Compound; Symmetry; Case; Method; Remark; Result
ReWS4; Pm; sheet, 1 layer; PBE+D3(BJ); -; "mean nearest-neighbour (NN) spacing 2.393 angstrom; thickness d from the bottommost to the topmost atom 3.307 angstrom; lattice constant a 3.111 angstrom; b-axis lattice constant 5.488 angstrom"
ordered InSb₀.₂₅P₀.₇₅; P4̄3m; -; PBE; doubtful; "isotropic shear modulus μ (Hill approximation) 19.79 GPa; Hill-averaged Young's modulus 52.63 GPa; Γ-point frequency of the computational cell's topmost phonon branch 282.0 cm⁻¹; ν (Hill average) 0.330; empirically predicted hardness H_V 2.988 GPa; v_L (polycrystal) 4.005 km s⁻¹"
Hg2ZnS2Se; P3m1; (11-20) surface, 8.3 Å film; HSE06; -; ionization potential 6.23 eV
Si8C7Ge; Pm; In substituting for Si (site 1 of 8), 1 in 16; LDA; -; electronic density of states near the Fermi level (within about 0.4 eV) 0.016 states/eV per atom
α-TiCl₃; -; -; optB88-vdW; -; net magnetic moment μ 0.25 μB/atom
AgCuAs₂S₂; Pmn2₁; (1 0 0) surface plane, 5.7 Å film; RPBE; doubtful: it includes the strain energy of another functional's geometry; surface energy 0.29 J m⁻²
ordered Sn₀.₅Si₀.₅C; P3m1; -; PBEsol; doubtful: it includes the strain energy of another functional's geometry; enthalpy of formation 0.41 eV/atom
Cd2SnO4; Pbam; (010) surface, 10.0 Å film; PBEsol; -; "mean nearest-neighbour (NN) spacing 2.101 angstrom; slab thickness between the outermost nuclei 8.632 angstrom; shortest interatomic distance 2.041 angstrom"
LaFe2Ir2As12; C2/m; -; r2SCAN; -; electronic density of states near the Fermi level (within about 0.4 eV) 0.278 states/eV per atom
Ti₂AlC MAX phase; -; neutral vacant Ti site, 32-atom cell, from the pure elements; r2SCAN; -; defect formation enthalpy ΔH_f 5.83 eV
CuCl; -; thin film exposing the (110) face, about 9 Å thick, with Br for the outermost Cl; MS2; -; ionization potential 5.17 eV
Ga₂AlNP₂; Cm; (0 1 0) surface plane, 7.3 Å film; PBE; -; ionization potential 5.53 eV